DFT results

Compound & System & Functional & Remark & Result \\
\hline
amorphous indium-zinc oxide (1:3 In:Zn) & O atom (bonded to 1 In and 3 Zn; 2.70 Å from the defect) at interstitial H (charge -1; as H on metal; nearest metals Zn at 1.6 Å, Zn at 1.9 Å, In at 2.7 Å, Zn at 2.9 Å and Zn at 2.9 Å) & LAK on r2SCAN geometries & such values missed their lab check; a learned potential made the glass; usually not the lowest form at this charge; includes a lasting rearrangement of the glass; the sign means little, as η is near 1 & nuclear quadrupole coupling constant C_Q of ¹⁷O 2.26 MHz \\
amorphous phase of InGaZnO4 (270 K/ps quench) & O atom (bonded to 2 In, 1 Ga and 1 Zn; 2.60 Å from the defect) at interstitial H (charge +1; as a hydroxyl; nearest metals In at 2.5 Å, Zn at 2.5 Å, Zn at 2.7 Å, Zn at 2.7 Å and In at 2.7 Å) & DFT-r2SCAN & such values missed their lab check; a learned potential made the glass & nuclear quadrupole coupling constant C_Q of ¹⁷O -1.26 MHz; EFG tensor asymmetry 0.19 \\
amorphous Ga2O3 & O atom (bonded to 3 Ga; 3.82 Å from the defect) at an O vacancy holding one H (charge -1; as H on metal; the missing O was bonded to 4 Ga; nearest metals Ga at 1.2 Å, Ga at 1.5 Å, Ga at 3.2 Å, Ga at 3.4 Å and Ga at 3.4 Å) & DFT-r2SCAN & such values missed their lab check; a learned potential made the glass; metals trap two of the electrons, and in HSE06 such forms are almost never as stable as charge +1 & nuclear quadrupole coupling constant C_Q of ¹⁷O 5.68 MHz; EFG tensor asymmetry 0.19 \\
amorphous In-Ga-Zn oxide (In:Ga:Zn = 2:1:1) & O atom (bonded to 1 In, 1 Ga and 2 Zn; 3.34 Å from the defect) at interstitial H (charge +1; as a hydroxyl; nearest metals In at 2.6 Å, In at 2.8 Å, Ga at 2.8 Å, In at 2.9 Å and Ga at 3.1 Å) & HSE06 on r2SCAN geometries & such values missed their lab check; a learned potential made the glass & nuclear quadrupole coupling constant C_Q of ¹⁷O -1.93 MHz \\